Q: What does r²SCAN give for Na2CdGe2S6 in Cc, No. 9?
A: The static permittivity is 8.

Task: estimate the r²SCAN result for HgCd2O3 in R-3m, No. 166.
Answer: static permittivity 12